Simulation summary

harmonic transition-state theory on optB88-vdW//rev-vdW-DF2 gives the bond scission of adsorbed CH$_{3}$CCH that gives CH$_{3}$CC* and H* on ruthenium (0001) (remark: the same calculation in rev-vdW-DF2 missed its lab check on barriers) a decadic logarithm of the forward rate coefficient in s⁻¹ at 200 °C of 7.2, a decadic logarithm of the forward rate coefficient in s⁻¹ at 300 °C of 8.3, a decadic logarithm of the forward rate coefficient in s⁻¹ at 400 °C of 9.1, a log10 of the site-normalized backward rate constant in s⁻¹ at unit coverages, 300 °C of 6.8 and a reactive sticking coefficient at 300 °C (log10) of 0.0.